Simulation summary

DFT-r2SCAN run on the Σ19 (331)[1-10] symmetric tilt grain boundary in diamond-cubic C finished: shortest C-C distance = 1.47 Å